Simulation summary

* bare Cu(111), reaction Si2Cl6 → Si(SiCl3)Cl2* + Cl* at a full inhibitor layer of aniline (bound by aniline → C6H6N* + ½ H2; 5.4 per nm²), 1.48 nm² cell, gas at 10 Pa: transition-state theory on rev-vdW-DF2//r²SCAN+rVV10 (remark: not checked against measurements; a surface atom is drawn up, over an unknown barrier; from a constrained structure, not a true saddle; its electronic state is in doubt; the final products' energy is unknown; with estimated vibrations) common logarithm of the net per-site reaction rate in s⁻¹ at 250 °C, competition from other reactions ignored -26.0, common logarithm of the net per-site reaction rate in s⁻¹ at 400 °C, competition from other reactions ignored -20.2, common logarithm of the net per-site reaction rate in s⁻¹ at 550 °C, competition from other reactions ignored -16.5
* a-SiO2 with a surface OH coverage of 4.1 per nm², reaction O-H* + HfCp(NMe2)3 → O-Hf(C5H5)(NMe2)2* + HNMe2 (HfCp(NMe2)3 = (cyclopentadienyl)tris(dimethylamido)hafnium) at a full inhibitor layer of (dimethylamino)dimethyl(octyl)silane (bound by SiMe2(nOct)(NMe2) + H* → SiC10H23* + C2H7N; 2.8 per nm²), less one molecule per cell,, 1.45 nm² supercell: ωB97M-V//r²SCAN+rVV10 (remark: not checked against measurements; an unconfirmed saddle; one patch of a glass that a learned potential made; the reference layer relaxed to a lower form; the slab has a lower form) saddle-point energy relative to the isolated reactants -0.13 eV, activation energy Ea referenced to the adsorbed state 0.86 eV, change in transition-state energy on inhibition, inhibited minus uninhibited, most favourable site on each surface 1.58 eV
* w-CoO(0001) with a bridging OH density of 5.7 × 10¹⁴ cm⁻² (Co native oxide model), reaction [C4H9O3P]H* + MoCl5 → [C4H9O3P]MoCl4* + HCl at a full inhibitor layer of butylphosphonic acid (bound by BuPO3H2 → PC4H10O3* + H*; 2.8 per nm²), 1.40 nm² supercell: optB88-vdW//r²SCAN+rVV10 (remark: not checked against measurements; an unconfirmed saddle; its electronic state is in doubt; this method nearly closes the oxide's gap) saddle-point energy relative to the isolated reactants -1.38 eV, activation energy Ea referenced to the adsorbed state 0.62 eV
* H/O/TiN(111) with a full O layer on the next-layer N sites and an H:O ratio of 1:3, H sitting on O, reaction O-H* + Ru(cymene)(chd) → O-Ru(chd)(cymene·H)* (Ru(cymene)(chd) = (1,3-cyclohexadiene)(p-cymene)ruthenium), 0.93 nm² supercell: optB88-vdW//r²SCAN+rVV10 (remark: not checked against measurements) energy change of reaction from isolated reactants to adsorbed products -0.49 eV
* clean W(110), MoCl5 adsorbed on a full inhibitor layer of phenol (bound by phenol → C6H5O* + ½ H2; 2.7 per nm²), less one molecule per cell,, 1.48 nm² supercell: r²SCAN+rVV10 nearest-neighbour distance from the molecule's Cl to surface W 2.41 Å, nearest-neighbour distance from the molecule's Mo to surface W 2.75 Å, Δz of the precursor's Mo from the undisturbed layer's top heavy atom, positive above it 0.3 Å, net Bader charge of the adsorbed molecule -1.63 e
* clean Ru(0001), tetrakis(dimethylamido)hafnium adsorbed on a full inhibitor layer of phenol (bound by phenol → C6H5O* + ½ H2; 2.5 per nm²), less one molecule per cell,, cell footprint 1.57 nm², gas pressure set to 10 Pa: transition-state theory on rev-vdW-DF2//r²SCAN+rVV10 (remark: not checked against measurements; with estimated vibrations) log10 of the fractional coverage of physisorbed or chemisorbed intact molecules in equilibrium with the gas at 250 °C, not counting reactions -7.4
* a-MoO3 with 4.1 OH/nm² (Mo native oxide model), reaction O-H* + MoCl5 → O-MoCl4* + HCl at a full inhibitor layer of bis(dimethylamino)dimethylsilane (bound by SiMe2(NMe2)2 + H* → SiC4H12N* + C2H7N; 2.0 per nm²), less one molecule per cell,, cell footprint 1.46 nm², gas pressure set to 10 Pa: transition-state theory on HSE06-D3(BJ)//r²SCAN+rVV10 (remark: not checked against measurements; from a constrained structure, not a true saddle; one patch of a glass that a learned potential made; the reference layer relaxed to a lower form; the top may be a constrained point on the way into the layer; with estimated vibrations) common logarithm of the net per-site reaction rate in s⁻¹ at 250 °C, competition from other reactions ignored 4.1, common logarithm of the net per-site reaction rate in s⁻¹ at 400 °C, competition from other reactions ignored 4.1, common logarithm of the net per-site reaction rate in s⁻¹ at 550 °C, competition from other reactions ignored 4.0
* amorphous HfO2 with 6.7 OH per nm², ZrCl4 adsorbed on a full inhibitor layer of aniline (bound by aniline + OH* → C6H6N* + H2O; 4.2 per nm²), less one molecule per cell,, 1.19 nm² cell, gas at 10 Pa: transition-state theory on HSE06-D3(BJ)//r²SCAN+rVV10 (remark: not checked against measurements; one patch of a glass that a learned potential made; with estimated vibrations) log10 of the fractional coverage of physisorbed or chemisorbed intact molecules in equilibrium with the gas at 250 °C, not counting reactions 0.0
* hydroxylated m-ZrO2(-111) with 4.5 × 10¹⁴ bridging OH/cm², reaction Ru(tmm)(CO)3 → Ru(tmm)(CO)2* + CO (Ru(tmm)(CO)3 = tricarbonyl(trimethylenemethane)ruthenium) at a full inhibitor layer of ethanol (bound by EtOH + OH* → C2H5O* + H2O; 4.5 per nm²), cell footprint 1.33 nm², gas pressure set to 10 Pa: transition-state theory on HSE06-D3(BJ)//r²SCAN+rVV10 (remark: not checked against measurements; a higher saddle may lie on the way; from a constrained structure, not a true saddle; the constraint may raise the top; with estimated vibrations) log k (base 10, k in s⁻¹) for the surface reaction from the adsorbed state at 250 °C -19.7
* bare Mo(110), reaction MoO2Cl2 → MoOCl2* + O* at a full inhibitor layer of CF3C2H4SH (bound by CF3C2H4SH → C3H4SF3* + ½ H2; 5.9 per nm²), 1.54 nm² cell: r²SCAN+rVV10 (remark: not checked against measurements; the top may be a constrained point on the way into the layer) saddle-point energy relative to the isolated reactants 3.52 eV, change in transition-state energy on inhibition, inhibited minus uninhibited, most favourable site on each surface 8.68 eV
* a-Al2O3 with a surface OH coverage of 7.2 per nm², reaction O-H* + InMe3 → O-InMe2* + CH4 (InMe3 = trimethylindium) at a full inhibitor layer of (dimethylamino)trimethylsilane (bound by SiMe3(NMe2) + H* → SiC3H9* + C2H7N; 2.7 per nm²), 1.11 nm² supercell: r²SCAN+rVV10 (remark: not checked against measurements; one patch of a glass that a learned potential made; the slab has a lower form) energy change of reaction from isolated reactants to adsorbed products -2.22 eV
* H/Si(110) (1 H on each first-layer Si), reaction Si-H* + RuCp2 → Si-Ru(C5H5)* + CpH (RuCp2 = bis(cyclopentadienyl)ruthenium), cell footprint 1.25 nm², gas pressure set to 10 Pa: transition-state theory on optB88-vdW//r²SCAN+rVV10 (remark: r2SCAN+rVV10 missed its lab check on sticking probabilities; other bonds change too) common logarithm of the net per-site reaction rate in s⁻¹ at 150 °C, competition from other reactions ignored -19.3, common logarithm of the net per-site reaction rate in s⁻¹ at 250 °C, competition from other reactions ignored -15.4, common logarithm of the net per-site reaction rate in s⁻¹ at 350 °C, competition from other reactions ignored -12.8, common logarithm of the net per-site reaction rate in s⁻¹ at 450 °C, competition from other reactions ignored -10.8
* Si0.5Ge0.5(100), with OH on each dimer's Si and H on its Ge, on alternate sides of the row, reaction MoF6 → MoF6* (in which the surface's Si-Ge bond parts), 1.22 nm² cell: HSE06-D3(BJ)//r²SCAN+rVV10 (remark: not checked against measurements; one random arrangement of the alloy; other bonds change too; the path was followed in a higher electronic state) energy change of reaction from isolated reactants to adsorbed products -2.77 eV
* amorphous WO3 with 4.1 OH per nm² (a model of tungsten's native oxide), carrying the product of O-H* + Ru(dmbd)(CO)3 → O-Ru(CO)3(dmbd·H)*, reaction Ru(CO)3(dmbd·H)* + H2 → RuH(CO)3* + dmbd·H2, 1.46 nm² supercell: r²SCAN+rVV10 (remark: one patch of a glass that a learned potential made) newly formed Ru-H bond length in the product 1.62 Å
* non-crystalline RuO2 skin on Ru(0001) carrying 3.8 OH groups per nm² (native oxide of ruthenium, modelled), reaction AlMe2(OiPr) → AlMe(OiPr)* + Me* (AlMe2(OiPr) = isopropoxodimethylaluminium), cell footprint 1.57 nm², gas pressure set to 10 Pa: transition-state theory on optB88-vdW//r²SCAN+rVV10 (remark: r2SCAN+rVV10 missed its lab check on sticking probabilities; a higher saddle may lie on the way; a lower, reacted state exists; a structure isn't fully relaxed; its electronic state is in doubt; one patch of a glass that a learned potential made; the adsorbed molecule has a nearly broken bond; the reference surface relaxed to a lower form) kB T² d ln k/dT for the reaction from the adsorbed state at 250 °C 0.09 eV, log k (base 10, k in s⁻¹) for the surface reaction from the adsorbed state at 250 °C 12.1, log10(forward TOF / s⁻¹) at 250 °C, without the back reaction 4.3